First-principles data

Calculations on the (221) surface of Pd3Au5 (Cmmm) with RPBE yield an energy of hydrogen adsorption with the revised Perdew–Burke–Ernzerhof (RPBE) functional of -0.24 eV.